Calculated properties

DFT (PBE) predicts that the (0 0 1) surface of tetragonal tungsten disilicide (11.8 Å thick) has a work function of 4.48 eV. When WSi2 (I4/mmm) is measured, the work function is 4.62 eV. WC predicts that the (11-20) surface of TaNbC2 (space group P-6m2) (7.4 Å film) has a work function of 4.15 eV. DFT (PBE) gives the (0 1 0) surface of VBiN<sub>2</sub>F<sub>2</sub> (space group Cmmm, orthorhombic) (15.1 Å thick) a work function of 4.91 eV. DFT (PBE) gives the (001) surface of Ru2Pt (space group Immm) (12.4 Å film) a work function of 4.32 eV. r2SCAN meta-GGA predicts that the (100) surface of IrNiGe2 (space group Pmn21) (5.4 Å film) has a work function of 4.75 eV. rev-vdW-DF2 gives the (11-20) surface of calcium digermanide (space group P-3m1, trigonal) (14.2 Å thick) (remark: doubtful: the k-mesh, or the interpolation on it, may be too coarse) a work function of 4.30 eV. DFT (PBEsol) gives the (0 0 1) surface of lithium platinum boride (Li<sub>2</sub>Pt<sub>3</sub>B) (space group P4<sub>3</sub>32, cubic) (8.4 Å thick) a work function of 4.50 eV. DFT (PBEsol) predicts that the (11-20) surface of O3-potassium chromium disulfide (5.4 Å thick) has a work function of 3.22 eV. DFT-LDA predicts that the (1 0 0) surface of β-tin-type indium antimonide (14.5 Å thick) has a work function of 4.45 eV. When InSb (zinc blende, F-43m) is measured, the work function is 4.77 eV. RPBE predicts that a (111)-oriented film of diberyllium boride (thickness ≈ 11 Å, Mn substituted for the outermost Be) has a work function of 3.11 eV. DFT (PBE) predicts that the (11-20) surface of Al<sub>2</sub>CS (space group R3m, rhombohedral) (5.2 Å thick) has a work function of 4.21 eV. DFT (PBE) gives the (1 0 0) surface of iridium nickel silicide (IrNiSi<sub>2</sub>) (space group Pmn2<sub>1</sub>, orthorhombic) (7.0 Å thick) a work function of 4.85 eV. DFT (PBE) predicts that the (11-20) surface of intermetallic PdNi (space group R-3m, rhombohedral) (4.0 Å thick) has a work function of 4.62 eV. PBE+D3(BJ) gives a 2D sheet of WNbS<sub>3</sub>Se (space group Cm, monoclinic) (2-layer-thick film) (remark: doubtful) a work function of 5.64 eV. DFT (PBEsol) gives substitutional I on the S site (I<sub>S</sub>) in a sheet of Al<sub>4</sub>Te<sub>2</sub>SeS (substituted fraction x = 1/4) a work function of 3.91 eV. r2SCAN meta-GGA predicts that the (001) surface of rock-salt AlAs (space group Fm-3m) (7.9 Å film) has a work function of 4.94 eV.